gas-phase elimination of Hacac (enol acetylacetone) from Ni(acac)2 + HI, forming Ni(acac)I, Hacac: acetylacetone (enol), acac: acetylacetonate
functional: transition-state theory with Eckart tunneling on ωB97M-V//ωB97X-D3(BJ) (ωB97X-V for some structures)
remark: this method missed its lab check on rates; a ground state's spin is unsure; overstated, as the saddle lies below the reactants
log10 of the per-collision reaction probability at 100 °C in the high-pressure limit: -2.4
log10 of the per-collision reaction probability at 200 °C in the high-pressure limit: -2.7
log10 of the per-collision reaction probability at 300 °C in the high-pressure limit: -2.9
log10 of the per-collision reaction probability at 400 °C in the high-pressure limit: -3.0